SrAuZnSi2 [I-4m2], neutral Sr vacancy, 25-atom cell
functional: DFT-HSE06
density of electronic states g(E) within roughly 0.4 eV on either side of the Fermi level: 0.237 states/eV per atom

Mo3CP [Cmcm]
functional: DFT-PBEsol
density of electronic states g(E) within roughly 0.4 eV on either side of the Fermi level: 0.686 states/eV per atom
highest Gamma-point phonon wavenumber of the calculated cell: 700.1 cm-1

Al1 C3 Ti4 [P6_3/mmc], B_{C} (site 1 of 2), 5.56% B-doped
functional: DFT-HSE06
density of electronic states g(E) within roughly 0.4 eV on either side of the Fermi level: 0.208 states/eV per atom

Au3 Ba4 Zn1 [Pmm2]
functional: HSE12s
density of electronic states g(E) within roughly 0.4 eV on either side of the Fermi level: 0.664 states/eV per atom

Rh1 V15 [Pm-3m], C_{i}^0, supercell size: 32 atoms
functional: DFT-PBEsol
density of electronic states g(E) within roughly 0.4 eV on either side of the Fermi level: 1.206 states/eV per atom

ordered Ca2IrRhAl0.5Ga0.5 [C2]
functional: DFT-HSE06
density of electronic states g(E) within roughly 0.4 eV on either side of the Fermi level: 0.323 states/eV per atom
mixing energy relative to Ca2IrRhGa and Ca2IrRhAl in the Imm2 structure: 0.401 meV atom⁻¹

C1 N4 Nb1 Zr4 [R-3m]
functional: DFT-r2SCAN
density of electronic states g(E) within roughly 0.4 eV on either side of the Fermi level: 0.314 states/eV per atom

Ge4 In1 La2 Pt3 [P-4m2], Va_{Ge}^0 (site 1 of 3), supercell size: 30 atoms
functional: rev-vdW-DF2
density of electronic states g(E) within roughly 0.4 eV on either side of the Fermi level: 0.381 states/eV per atom